Simulation summary

RuBi2O6 (No. 136) / r²SCAN / net magnetic moment 0.00 μB/atom
Cd3IrLa3 (No. 227) / r²SCAN / shear modulus 21 GPa / Young's modulus 57 GPa